According to r²SCAN+rVV10, CaSb2Se3S (Pnma) (no spin) has a calculated electronic band gap of 0.89 eV. At the r2SCAN level, orthorhombic MgZn₃Al₄O₁₀ (No. 26) (nonmagnetic calculation) shows an E_f of -2.69 eV per atom. According to the RPA on the bulk modulus (on r²SCAN's orbitals), Os5Ir2B7 (P-6m2) has a bulk modulus in the random-phase approximation of 356 GPa. At the r²SCAN+rVV10 level, hexagonal BiMg₃O₅ (No. 194) shows a ρ_calc of 5.39 g/cc, a ΔE vs. competing phases of 206 meV/atom, a cohesive energy per atom of 4.67 eV per atom and a N(E_F) of 0.40 per eV per atom. At the r²SCAN+U, by a search for non-collinear orders level, monoclinic diiron trioxide (No. 12) shows a total magnetic moment allowing for noncollinear order of 1.44 μB per formula unit. According to PBEsol+DMFT at 600 K with a fixed double counting, paramagnetic, MnN (F-43m) (double counting: fixed, bands: pbesol, kelvin: 600) has an E_g (DMFT, paramagnetic) of 0.0 eV, a DMFT persistent local moment of 2.56 μ_B and a largest DMFT instantaneous local moment m_inst along the spin quantisation axis of 3.08 μ_B. According to r2SCAN, monoclinic SrCuAsF₇ (No. 11) has an E_f of -2.70 eV per atom. According to r2SCAN, CaIr5Si3 (P21/m) has an atomic volume of 15.2 A^3/atom. At the r²SCAN+U level, triclinic Ni₂MnGeO₆ (No. 2) shows a ρ_calc of 5.93 g/cc and a ΔE vs. competing phases of 14 meV/atom. As measured, Zn3(PO4)2 (monoclinic) has a density of 4 g/cm³ (288 K). At the r2SCAN level, triclinic trizinc diphosphate (No. 2) shows a ρ_calc of 4.41 g/cc, a ΔE vs. competing phases of 14 meV/atom and a cohesive energy per atom of 4.73 eV per atom. At the r2SCAN level, orthorhombic SiNCl (010) (No. 29) shows a surface energy per unit area of 0.03 J/m^2. At the r2SCAN level, orthorhombic LaV₂Cu₂ (No. 47) shows an atomic volume of 18.4 A^3/atom.